compound  space group  method  theoretical direct band gap [eV]
trigonal ZrS2O6  P-3m1, No. 164  DD-RSH-CAM  6.862